According to r²SCAN+rVV10, one Fe atom on free-standing monolayer h-BN with a single N vacancy (remark: not checked against measurements; leaving the opening costs more) has a barrier to pass through the sheet from where it lands (from above) of 3.09 eV and a barrier to pass through the sheet from where it lands (from below) of 3.09 eV.
According to scalar-relativistic PBE0, the isolated neutral Na–Ar diatomic system (lowest electronic state found, relative to the separate atoms) (remark: not checked against measurements) has an interaction energy (0.4 Å apart) of 962.1 eV, an interaction energy (0.45 Å apart) of 730.7 eV, an interaction energy (0.5 Å apart) of 544.0 eV, an interaction energy (0.6 Å apart) of 306.5 eV, an interaction energy (0.7 Å apart) of 183.8 eV and an interaction energy (0.8 Å apart) of 117.7 eV.
At the optB88-vdW//rev-vdW-DF2 level, atomic H adsorbed on Al-terminated RuAl(100) precovered with 9.3 Al per nm² (1.07 nm² cell) (remark: the same calculation in rev-vdW-DF2 missed its lab check on clean surfaces) shows a formation energy (against H2(g)) of -0.03 eV and a change in adsorption energy from the clean surface (positive if weaker) of 0.22 eV.
According to PBEsol on HSE06 geometries, a vacancy of Si next to interstitial H in α-quartz SiO2 (P3221) (charge -2, spin 1/2, about C1 symmetry, nucleus: O with 2 Si at 1.58 to 1.87 Å, 2.3 Å from the atom with the most spin) has an isotropic ¹⁷O hyperfine coupling a of -60.0 MHz, an axial ¹⁷O hyperfine coupling b (A∥ = a + 2b) of -17.3 MHz, a quadrupole coupling eQVzz/h of ¹⁷O of -5.24 MHz and a net spin on the atom (in its Voronoi cell) of 0.109 electrons.
According to DFT-r2SCAN, an O atom (bonded to 2 In and 3 Zn; to 1 In and 3 Zn without the defect; 2.94 Å from the defect) at an O vacancy (charge 0; the missing O was bonded to 3 In; nearest metals In at 1.8 Å, In at 1.9 Å, In at 2.3 Å, Zn at 3.1 Å and Zn at 3.2 Å) in amorphous oxide of In and Zn in the atomic ratio 1:5 (remark: such values missed their lab check; a learned potential made the glass) has a quadrupole coupling C_Q of ¹⁷O of 2.16 MHz and a field-gradient asymmetry η of 0.29.
At the optB88-vdW//rev-vdW-DF2 level, HN(CH₃)₂(ads) → CH₃NHCH₂(ads) + H(ads) on the W(110) surface (remark: not checked against measurements) shows a reaction energy (each species adsorbed separately) of -0.61 eV.
At the ωB97M-V//ωB97X-D3(BJ) level, the gas-phase dissociation SnMe3(vinyl)⁺ → SnMe2(vinyl) + CH3⁺ (remark: not checked against measurements) shows a dissociation energy at 0 K of 4.13 eV.
According to optB88-vdW//rev-vdW-DF2, the reaction Nb(CH3)3* → Nb(CH3)2* + CH3* on Si-terminated NbSi2(10-12) (remark: this method puts whole depositions too far uphill; the surface itself rearranges; a bond is so stretched that an adsorbate may be little more than its pieces) has a reaction energy (each species adsorbed separately) of -0.76 eV.
According to transition-state theory on optB88-vdW//r²SCAN+rVV10 (no better than guessing on published processes), the initial uptake of tetrakis(dimethylamido)zirconium with no inhibitor on bare Cu(111) versus amorphous HfO2 with 6.7 OH per nm² (precursor at 10 Pa) (remark: r2SCAN+rVV10 missed its lab check on sticking probabilities; first steps on ideal surfaces, not a film's selectivity; one patch of a glass that a learned potential made; this approach missed its lab check on selectivity; uptake on Cu(111) may be too high; uptake on HfO2 may be too high) has a log10 of the uptake rate on Cu(111) over that on HfO2 (150 °C) of 0.0, a log10 of the uptake rate on Cu(111) over that on HfO2 (250 °C) of -0.1 and a log10 of the uptake rate on Cu(111) over that on HfO2 (350 °C) of -0.9.
At the CCSD(T)//ωB97X-D3(BJ) level, the Cl⁻ + Lu channel in DEA to gaseous LuCl (remark: not checked against measurements; includes a large, rough spin-orbit shift; an atom's spin-orbit lowering may be too small) shows a thermochemical threshold energy at 0 K of 2.13 eV.
According to r²SCAN-D4//ωB97X-D3(BJ), the gas-phase bond fission of SiF₂ClBr yielding SiF₂Cl + Br (remark: not checked against measurements) has a bond dissociation energy at 0 K of 4.07 eV.
According to binary-encounter-Bethe (BEB) theory on Hartree-Fock orbitals with an ωB97M-V threshold, gaseous PO2H (name: hydridodioxophosphorus) (remark: not checked against measurements) has a peak total electron-impact ionization cross section of 5.34 Å² and an electron energy at the peak of the ionization cross section of 94 eV.
At the (RPA+rSE)@PBEsol//r²SCAN+rVV10 level, the reaction O(surface) + 2 HCl(g) → 2 Cl(surface) + H2O(g) on originally adsorbate-free bixbyite In₂O₃(111) following oxygen-to-chlorine exchange (6.8 O removed per nm², 2 Cl added per O removed) (1.78 nm² cell) (remark: not checked against measurements; a rebuilt layer, which a real surface needn't reach) shows a mean reaction energy (from zero up to this coverage) of -1.34 eV.
At the ωB97X-D3(BJ) level, the gas-phase reaction of Co(CO)₂(NO) with SiH₂Cl₂ giving the oxidative-addition product CoH(SiHCl₂)(CO)₂(NO) (remark: spin-contaminated; the bond is only partly broken in the product) shows a Si-H distance (broken bond, in the product) of 1.70 Å, a Si-H Mayer bond order (broken bond, in the product) of 0.47, a Co-Si distance (new bond in the product) of 2.29 Å, a Co-Si Mayer bond order (new bond in the product) of 0.65, a Co-H distance (new bond in the product) of 1.55 Å and a Co-H Mayer bond order (new bond in the product) of 0.46.
According to r²SCAN+rVV10 on rescaled rev-vdW-DF2 geometries, Al/Sc-terminated Al₃Sc(111) with one outermost Al atom replaced by Ag (remark: the same calculation in rev-vdW-DF2 missed its lab check on pure metals) has a substitution energy (Ag taken from solid Ag, Al returned to solid Al) of 0.54 eV and a segregation energy (from the like site 4.9 Å deep, negative if this site is favored) of 0.15 eV.
According to HSE06-D3(BJ)//r²SCAN+rVV10, the reaction Ga(acac)* + F* + Hacac(g) → Ga(acac)2* + HF(g) at a top Ga atom (originally bonded to 3 F and 2 O) on fluorinated β-Ga2O3(010), with 11.6 F per nm² (1.37 nm² cell) (remark: not checked against measurements; a state may be metastable; the surface is metastable, as it has a lower form) has a reaction energy of the ligand's uptake of -0.20 eV.
At the DFT-r2SCAN level, interstitial Ir in amorphous Cu₅₀Ta₅₀ (relaxed from the largest voids, mean over sites) (remark: this method missed its lab check; a learned potential made the glass; other atoms move most in some hops; single hops understate the barrier to diffusion) shows a barrier of the easiest single hop of 1.65 eV.
According to HISS, V_C-V_C in 4H-silicon carbide (on the quasi-cubic site of C and the quasi-cubic site of C, net spin 1 μB at charge +1 and 0 μB at charge 0) (remark: from an extrapolated curve; such barriers missed their lab check, and real ones can be far lower) has a classical capture barrier from the configuration-coordinate curves (electron capture at charge +1) of 0.64 eV and a classical capture barrier from the configuration-coordinate curves (hole capture at charge 0) of 2.30 eV.
At the rev-vdW-DF2 level, one oxygen atom incorporated substitutionally on the silicon sublattice of TiSi₂ (C54 phase) 0.5 Å below the Si/Ti-terminated (131) surface (axes a < b < c, O relaxes off the site) (remark: this method missed its lab check on pure metals) shows a substitution energy (O taken from gaseous H2O minus H2, Si returned to solid Si) of -0.16 eV and a segregation energy (from the like site 4.6 Å deep, negative if this site is favored) of -1.86 eV.
At the PBEsol ΔSCF on r²SCAN+rVV10 geometries level, a surface Ru atom (bonded to H and 12 Ru; 2.1 Å below the adsorbate-free surface's top heavy atom; one of 3 alike) beside adsorbed atomic Cl on Ru(0001), with a full layer of H in fcc hollows (coverage 0.99 per nm²) shows a core-level Ru 3d5/2 binding energy (from the Fermi level, calibrated to one measured line) of 280.07 eV and a core-level Ru 3d5/2 binding-energy shift (relative to the substrate's own line) of 0.07 eV.
At the r²SCAN-D4//ωB97X-D3(BJ) level, gaseous BMe3(PH3) (name: trimethyl(phosphine)boron) (remark: not checked against measurements; the ion is at best metastable) shows an anion vertical detachment energy (the anion is in loosely held pieces) of 2.15 eV.
According to r²SCAN+rVV10, Mo-site Pd in free-standing 2H-MoTe₂ single layer (remark: not checked against measurements) has a formation energy when neutral (from fcc Pd and bcc Mo) of 2.09 eV.
At the DFT-HSE06 level, V_Zn in zinc(II) oxide (ZnO) (charge 0, spin 1, about Cs symmetry, nucleus: O with 3 Zn at 1.89 to 1.90 Å, 3.52 Å from the atom with the most spin) shows a net p spin on the atom (in its PAW sphere) of 0.032 electrons.
According to rev-vdW-DF2//r²SCAN+rVV10, the etch step (*Si)3SiH + HF(g) + H2O(g) → (*Si)3SiF + H2(g) + H2O(g) (HF replacing H, with H2O as the proton's relay) on Si(111) with one H bonded to every outermost Si atom (1.15 nm² cell) (remark: r2SCAN+rVV10 missed its lab check on barriers) has an activation barrier (from the adsorbed state) of 1.10 eV, a transition-state energy (relative to the separated reactants) of 0.48 eV and a reverse barrier (from the adsorbed products) of 1.73 eV.